DFT results

formula, space group, system, functional, remark, result
trinickel tetrasulfide (Ni₃S₄), Fd-3m, "neutral V_{S}, 28-atom cell", DFT-LDA, -, electronic density of states near the Fermi level (within about 0.4 eV) 0.589 states/eV per atom
Ge₇C, P3m1, "neutral C_{Ge} (site 3 of 7), 32-atom cell", rev-vdW-DF2, -, electronic density of states near the Fermi level (within about 0.4 eV) 0.151 states/eV per atom
cubic europium(II) fluoride, -, -, LAK, -, electronic density of states near the Fermi level (within about 0.4 eV) 0.167 states/eV per atom; degree of spin polarisation around EF 90.26 %; maximum spin magnetic moment on a single atom 6.497 Bohr magnetons
CoPtO₂ delafossite, -, "Fe_{Co}, under -2.25% of biaxial strain in the (0001) plane (on the ordered crystal's own axes), 14.3% Fe", GGA-PBE, -, electronic density of states near the Fermi level (within about 0.4 eV) 0.348 states/eV per atom; degree of spin polarisation around EF -31.98 %; total magnetization of the cell 0.673 Bohr magnetons; maximum spin magnetic moment on a single atom 0.698 Bohr magnetons
WNbS₄, P-6m2, "N_{S} (next to 3 W), 1 in 16", GFN1-xTB (tight binding), -, electronic density of states near the Fermi level (within about 0.4 eV) 0.572 states/eV per atom
AlGaInBSb₄, Cm, -, GGA-PBE, -, electronic density of states near the Fermi level (within about 0.4 eV) 0.117 states/eV per atom
In4AlN2Sb3, Cm, -, r²SCAN, -, electronic density of states near the Fermi level (within about 0.4 eV) 0.219 states/eV per atom
AuSbTe₂, R3m, "Ni_{Au}, 1 in 7", GGA-PBEsol, -, electronic density of states near the Fermi level (within about 0.4 eV) 0.571 states/eV per atom
LaFe4Sb12, Im-3, -, GGA-PBE, doubtful, electronic density of states near the Fermi level (within about 0.4 eV) 0.361 states/eV per atom; degree of spin polarisation around EF -19.22 %
WTaS₂Se₂, P3m1, -, rVV10, -, electronic density of states near the Fermi level (within about 0.4 eV) 0.381 states/eV per atom
AuYGe, Cmc2₁, "Hf_{Y}, 1 in 8", r2SCAN+SOC, -, electronic density of states near the Fermi level (within about 0.4 eV) 0.256 states/eV per atom
cubic Sn₃Y, -, "Hf_{Y}, 25% Hf", DFT-LDA, doubtful, electronic density of states near the Fermi level (within about 0.4 eV) 0.518 states/eV per atom
WVN₂, Pmm2, -, revPBE, -, electronic density of states near the Fermi level (within about 0.4 eV) 0.457 states/eV per atom
BeGeAsP, Pm, "neutral P vacancy (next to 3 Be and 1 Ge), 32-atom cell", WC, -, electronic density of states near the Fermi level (within about 0.4 eV) 0.115 states/eV per atom
WMoSi4, Cmmm, "neutral Mo vacancy, 36-atom cell", GGA-PBE, -, electronic density of states near the Fermi level (within about 0.4 eV) 0.132 states/eV per atom
W₂NbS₆, Cm, -, rSCAN, doubtful, electronic density of states near the Fermi level (within about 0.4 eV) 0.307 states/eV per atom
Os₂MgLiO₆, R32, -, GGA-PBE, -, electronic density of states near the Fermi level (within about 0.4 eV) 0.552 states/eV per atom; GH 72.20 GPa; aggregate Young's modulus Y (VRH) 192.1 GPa; largest normal-mode wavenumber at the simulation cell's Brillouin-zone center 655.6 cm^-1; ν (Hill average) 0.330; longitudinal wave speed cL in a polycrystal 5.949 km s⁻¹
molybdenum mononitride (MoN), P31c, "O_{N} (site 2 of 2), 1 in 16", GGA-PBE, -, electronic density of states near the Fermi level (within about 0.4 eV) 0.370 states/eV per atom
CoFeCrSi, F-43m, "neutral V_{Co}, 32-atom cell", GGA-PBE, doubtful, electronic density of states near the Fermi level (within about 0.4 eV) 0.856 states/eV per atom; degree of spin polarisation around EF 6.26 %; total magnetization of the cell 19.07 Bohr magnetons; maximum spin magnetic moment on a single atom 2.320 Bohr magnetons
Si₂GeC, P-4m2, -, GGA-PBE, -, electronic density of states near the Fermi level (within about 0.4 eV) 0.181 states/eV per atom
AgAu, R-3m, -, GGA-PBE, -, electronic density of states near the Fermi level (within about 0.4 eV) 0.284 states/eV per atom
Sn₂SiGe₃, P3m1, -, GGA-PBEsol, -, electronic density of states near the Fermi level (within about 0.4 eV) 0.090 states/eV per atom
Ge₃Sn, P3m1, "As_{Ge} (next to 1 Ge and 3 Sn), 1 in 27", GGA-PBEsol, -, electronic density of states near the Fermi level (within about 0.4 eV) 0.158 states/eV per atom
Si3CGe2, I-4m2, -, r2SCAN+D3(BJ), -, electronic density of states near the Fermi level (within about 0.4 eV) 0.077 states/eV per atom